First-principles data

TiNBr2 on N/Ti-terminated TiN(100) by optB88-vdW//rev-vdW-DF2 (remark: the same calculation in rev-vdW-DF2 missed its lab check) => energy of formation from Ti(s), HBr(g), NH3(g) and H2(g) -5.10 eV
interstitial molecular N2 in amorphous In-Ga-Zn-O with In:Ga:Zn of 1:3:2, void-adjacent site where it sits as molecular N2 in charge state 0, one N bonded to Zn at 2.29 Å and the other to no metal, EF at the CBM, relative to N2 gas by HISS (remark: a learned potential made the glass; not checked against measurements; without dispersion; one site in one model) => formation energy in charge state 0 1.83 eV
Ru(tmm)(CO) adsorbed on Ru(10-15), tmm: trimethylenemethane by optB88-vdW//rev-vdW-DF2 (remark: the same calculation in rev-vdW-DF2 missed its lab check) => energy of formation from Ru(s), CH4(g), H2O(g) and H2(g) 2.88 eV
CH3NC(CH3)NC on Co/Si-terminated CoSi(100) by r2SCAN+rVV10//rev-vdW-DF2 (remark: the same calculation in rev-vdW-DF2 missed its lab check; the slab's lower magnetic state isn't used) => reaction energy to form it from the gases CH4, NH3 and H2 5.12 eV
Ni(dmap) adsorbed on Si-terminated NiSi2(111), dmap: 1-dimethylamino-2-propoxide by r2SCAN+rVV10//rev-vdW-DF2 (remark: the same calculation in rev-vdW-DF2 missed its lab check) => ΔE_form, energy zero set by solid Ni and CH4, H2O, NH3 and H2 gases 2.54 eV
Cp adsorbed on Mo(111) by optB88-vdW//rev-vdW-DF2 (remark: the same calculation in rev-vdW-DF2 missed its lab check) => reaction energy of formation from gaseous CH4 and gaseous H2 3.61 eV
H* on EtCp-precovered Rh(111) (1.9 EtCp/nm²), 1.57 nm² of surface per periodic cell by r2SCAN+rVV10//rev-vdW-DF2 (remark: the same calculation in rev-vdW-DF2 missed its lab check on clean surfaces; the slab's lower magnetic state isn't used) => reaction energy of formation from gaseous H2 -0.60 eV
H_i in the interfacial region of SiO2 on Si(110), 0.2 Å into the Si from interface 1, bonded to 1 Si at charge +1, bonded to 1 Si at charge -1, Fermi level at the VBM of Si, against H2 molecules by HISS (remark: one site in one model; its depth differs with its charge; not checked against measurements) => defect formation energy in charge state -1 2.58 eV